BeSnAsP (space group Cc), Ga on Sn's site / derived from HSE06, and from a hydrogen-like model (on r2SCAN's band mass), and from the study of a defect (r2SCAN, against HSE06's band edges) / formation energy ΔEf of the ionised Ga dopant at the VB maximum: 0.75 eV